First-principles data

Formula & Space group & Method & Result & experimental value \\
\hline
Ga$_{2}$Al$_{2}$NAs$_{3}$ & Cm & r2SCAN & mean distance from the As site to its 4 nearest neighbours 2.424 Å & - \\
plutonium trifluoride (PuF$_{3}$) & P6$_{3}$/mmc & r2SCAN & formation energy -4.21 eV per atom & PuF3 (hexagonal, P-3c1): formation enthalpy = -1552 kJ/mol \\